{"compound": "Fe-Ir compound FeIr3", "space_group": "Pm-3m", "method": "DFT (r2SCAN)", "D(E) averaged from about 0.4 eV below to about 0.4 eV above EF [states/eV per atom]": 0.869, "near-EF spin polarization [%]": 21.93, "maximum local spin moment [μ_B]": 3.245}
{"compound": "CuCd2AlSe4 (copper cadmium aluminum selenide)", "space_group": "I-4", "method": "DFT (r2SCAN)", "mean atomic volume [Å^3/atom]": 25.0}
{"compound": "beta-Li3O4P", "system": "N dopant on an O site (site 3 of 3), 1 in 16", "method": "GW (G₀W₀@r2SCAN)", "calculated occupied-unoccupied gap [eV]": 4.158}
{"compound": "Al4As4CdSe(11-20)", "space_group": "R3m", "system": "8.1 Å film", "method": "LAK", "ionization energy [eV]": 5.75}
{"compound": "LaScNi2Ga2", "space_group": "P-3m1", "system": "(10-10) surface, 7.4 Å film", "method": "DFT (r2SCAN)", "remark": "doubtful: the cells may differ in a second way, such as a distortion that only some of them made, so their differences needn't come from the stated change", "E_surf [J m-2]": 1.22}
{"compound": "CoLaMnO7Sr2", "space_group": "I4mm", "system": "F dopant on an O site (next to 1 Co and 1 Mn), 1 in 28", "method": "DFT (r2SCAN)", "remark": "doubtful: the cells may be in different spin or electronic states, so their differences needn't come from the stated change", "D(E) averaged from about 0.4 eV below to about 0.4 eV above EF [states/eV per atom]": 0.224, "near-EF spin polarization [%]": -54.58, "net spin magnetic moment per cell [μ_B]": 20.88, "maximum local spin moment [μ_B]": 3.090}
{"compound": "IrPtSi (iridium platinum silicide)", "space_group": "F-43m", "system": "(110) surface plane, 6.0 Å film", "method": "vdW-DF", "vacuum work function [eV]": 5.18}
{"compound": "Ge3SiTiW(100)", "space_group": "C2", "system": "4.2 Å film", "method": "r2SCAN+SOC", "vacuum work function [eV]": 4.69}
{"compound": "Ca3ZrPd4", "space_group": "P4/mmm", "method": "MACE-MPA-0 (machine-learned potential)", "heat of formation [eV atom⁻¹]": -0.68}
{"compound": "Bi4S2Sb2Te7", "system": "Cd dopant on a Bi site (site 2 of 4) in a sheet, 25% Cd", "method": "PBEsol+D3(BJ)", "remark": "doubtful", "vacuum work function [eV]": 5.51}
{"compound": "Ni-Sn compound NiSn4", "space_group": "P4/nbm", "system": "(100) surface plane, 12.5 Å film", "method": "N12", "vacuum work function [eV]": 3.80}
{"compound": "Hf6NiSe2", "space_group": "P31m", "system": "neutral Hf vacancy (11-fold site), 27-atom cell, from the pure elements", "method": "hybrid DFT (HSE06)", "remark": "doubtful: it includes the strain energy of another functional's geometry", "defect formation enthalpy ΔHf [eV]": 1.57}
{"compound": "Ru-Fe-Al compound Ru4FeAl5", "space_group": "P4/mmm", "method": "MACE-MPA-0 (machine-learned potential)", "second-order elastic constant C44 [GPa]": 111.8, "Hill-averaged Poisson ratio": 0.217, "polycrystalline longitudinal sound velocity [km/s]": 6.374, "transverse acoustic velocity vT in polycrystalline form [km/s]": 3.834, "θD from the mean sound velocity [K]": 532.1}
{"compound": "RbLiWO4 (rubidium lithium tungsten oxide)", "space_group": "I-4", "system": "(100) surface plane, 11.5 Å film", "method": "SG4", "calculated bandgap [eV]": 4.73}
{"compound": "C14 Co2Nb", "system": "Ta dopant on a Nb site, 1 in 12", "method": "DFT (LDA)", "remark": "doubtful: it includes the strain energy of another functional's geometry", "substitution energy [eV]": -0.25}
{"compound": "Sr-Au-Ag compound SrAuAg", "space_group": "P-6m2", "system": "(11-20) surface plane, 9.4 Å film", "method": "MACE-MPA-0 (machine-learned potential)", "E_surf [J m-2]": 0.60}
{"compound": "ZnAs2", "space_group": "P43212", "system": "(001) surface, 9.7 Å film", "method": "DFT-PBEsol", "E_vac − E_CBM [eV]": 3.71}
{"compound": "V-W-Cr compound VW3Cr4", "space_group": "P4/mmm", "system": "(110) surface plane, 4.2 Å film", "method": "DFT (r2SCAN)", "vacuum work function [eV]": 4.71}
{"compound": "Nb2Pt9Au", "space_group": "P4/mmm", "system": "neutral Nb vacancy, 24-atom cell", "method": "DFT (r2SCAN)", "D(E) averaged from about 0.4 eV below to about 0.4 eV above EF [states/eV per atom]": 0.733}
{"compound": "ordered Hf0.75Ti0.25SSe", "system": "Te dopant on a S site (site 4 of 4) in a sheet, 1 in 12", "method": "EV93", "ionization energy [eV]": 5.42}
{"compound": "V2ZrCrN4 (vanadium zirconium chromium nitride)", "space_group": "Pmmm", "method": "HISS", "magnetic moment [Bohr magnetons per atom]": 0.87}
{"compound": "alpha-B(10-11)", "system": "4.0 Å film", "method": "HISS", "calculated bandgap [eV]": 0.33, "experiment": "bulk B (phase not stated): band gap = 1.44 eV (thermal gap from intrinsic conduction, resistance versus temperature)"}
{"compound": "TaRuPd2", "space_group": "P4/mmm", "system": "Zr substituting for Ta, 1 in 8", "method": "hybrid DFT (HSE06)", "remark": "doubtful: it includes the strain energy of another functional's geometry", "substitution energy [eV]": -0.80}
{"compound": "chalcopyrite BCuSe2", "system": "Cr dopant on a B site, 1 in 10", "method": "hybrid DFT (HSE06)", "calculated widest gap in the density of states around EF [eV]": 1.356, "calculated occupied-unoccupied gap [eV]": 0.478, "net spin magnetic moment per cell [μ_B]": 3, "maximum local spin moment [μ_B]": 3.159}